When a Ni substitutional on Sn (Ni_Sn) in ordered chalcopyrite SnZnP2 (1 of 10 replaced) is calculated with r2SCAN, the cell spin magnetic moment is 2 μ_B and the maximum site-projected spin moment is 0.985 μ_B.